Computed values

cubic Y2O3 (Ia-3), Ge on Y's site next to Ge on Y's site, charge -1, spin 1/2, on the Y site with 6 O at a mean 2.28 Å and the Y site with 6 O at a mean 2.28 Å, about C1 symmetry, nucleus: Ge with 3 O at 1.78 to 1.87 Å, part of the defect and with the most spin by PBEsol on HSE06 geometries (remark: this charge is never the stable one) => ⁷³Ge NQCC (eQV_zz/h) 27.6 MHz, Voronoi spin population of the atom 0.451 electrons
tetragonal GeO2, As incorporated on the Ge sublattice (AsGe), charge 0, spin 1/2, about D2h symmetry, nucleus: Ge with 6 O at 1.86 to 1.91 Å, 3.45 Å from the atom with the most spin, mean of 4 alike by r²SCAN on HSE06 geometries (remark: this charge is never the stable one) => ⁷³Ge NQCC (eQV_zz/h) 17.4 MHz, Voronoi spin population of the atom 0.006 electrons
α-Al2O3 (No. 167), Ge incorporated on the Al sublattice paired with Cl incorporated on the O sublattice (GeAl–ClO), charge -1, spin 1/2, about C1 symmetry, nucleus: Ge with 3 O at 2.01 to 2.10 Å and 1 Cl at 2.65 Å, part of the defect and with the most spin by HSE06 => ⁷³Ge NQCC (eQV_zz/h) 155 MHz, electric field gradient asymmetry parameter 0.11, Voronoi spin population of the atom 0.540 electrons, PAW-sphere s spin population of the atom 0.007 electrons, PAW-sphere p spin population of the atom 0.386 electrons, d-orbital spin population in the atom's PAW sphere 0.004 electrons
beta-Si3N4 (P63/m), Ge on Si's site next to Mg on Si's site, charge -1, spin 1/2, about Cs symmetry, nucleus: Ge with 4 N at 1.81 to 1.82 Å, part of the defect, 1.82 Å from the atom with the most spin by PBEsol on HSE06 geometries => ⁷³Ge NQCC (eQV_zz/h) -10.9 MHz, Voronoi spin population of the atom 0.001 electrons